ωB97M-V//ωB97X-D3(BJ) run on dissociation of SbBr⁻ into Sb and Br⁻ in the gas phase (remark: not checked against measurements) finished: dissociation energy D_0 = 0.96 eV
HSE06 on r2SCAN geometries run on K_i in amorphous La2O3, q = +1, midgap Fermi level, mean over the most stable site in each supercell (remark: not checked against measurements; a learned potential made the glass; the glass settled further in some cells) finished: solution energy with a gas-phase K atom as reference = -1.87 eV
r2SCAN-D4//PBE0-D3(BJ) run on gas-phase reaction ScCp2Cl → ScCp2 + Cl (remark: not checked against measurements) finished: ΔrH(298 K) = 491.9 kJ/mol
rev-vdW-DF2 run on bare Ta(110), ordered monolayer of the thiol C8H18S (R-SH → RS* + ½ H2, R = octyl), 3.72 molecules per nm², 2 per cell (remark: not checked against measurements) finished: reaction energy per molecule relative to the uncoated surface and gas-phase molecules (negative = favorable) = -3.40 eV, area-normalised energy of reaction between the uncoated substrate and the vapour (negative when exothermic) = -12.7 eV/nm², bare-substrate work function = 4.99 eV
transition-state theory on r2SCAN+rVV10 (no better than guessing on published processes) run on Si(110), with one H on each top Si atom versus amorphous HfO2 with 6.7 OH per nm², initial uptake of MoO2Cl2 after the inhibitor (dimethylamino)trimethylsilane (100 Pa; a layer with a one-molecule gap in each cell wherever it stays), precursor pressure of 10 Pa (remark: this method missed its lab check on sticking probabilities; first steps on ideal surfaces, not a film's selectivity; one patch of a glass that a learned potential made; this approach missed its lab check on selectivity) finished: log10 of the uptake rate on H-terminated Si(110) over that on HfO2 (250 °C) = -10.6
optB88-vdW//rev-vdW-DF2 run on layer of adsorbed AlF on aluminum-terminated Al3Ti (110), cell cross-section 1.4 nm^2 (remark: not checked against measurements; at best metastable in rev-vdW-DF2) finished: adsorption energy per adsorbate averaged over the adlayer, 10.7 per square nanometre, negative if bound = -1.79 eV, adsorption energy per adsorbate averaged over the adlayer, 12.9 per square nanometre, negative if bound = -1.63 eV
r2SCAN molecular dynamics run on pristine Pt(111), one impact of a neutral 6.8 eV Xe atom, θi = 45° from the normal, impact parameters b1 = 1.84 Å and b2 = 1.91 Å (both top-layer Pt), Ts = 0 K (remark: one trajectory, not a mean) finished: kinetic energy of the remaining atoms at the end of the simulation (430 fs) = 0.84 eV, final ΔE_pot (t = 430 fs) = 1.14 eV, accumulated damping loss E_damp to the surrounding solid at the last time step (t = 430 fs) = 0.80 eV
transition-state theory on optB88-vdW//r2SCAN+rVV10 run on pristine Ru(0001), reaction [C5H6O2]H* + HfCl4 → [C5H6O2]HfCl3* + HCl at a full inhibitor layer of acetylacetone (enol) (bound by Hacac → C5H7O2* + ½ H2; 2.5 per nm²), surface cell area 1.57 nm², p = 10 Pa (remark: not checked against measurements; with estimated vibrations) finished: log10 of the net rate per site in s⁻¹ at 150 °C, ignoring competing reactions = -2.3, log10 of the net rate per site in s⁻¹ at 250 °C, ignoring competing reactions = -1.3, log10 of the net rate per site in s⁻¹ at 350 °C, ignoring competing reactions = -1.1